{"compound": "Zr2Ta5", "space_group": "I4/mmm", "method": "MACE-MPA-0 (machine-learned potential)", "volume [Å³ per atom]": 20}
{"compound": "CmPd3", "space_group": "Pm-3m", "method": "HSE12s", "volume [Å³ per atom]": 18}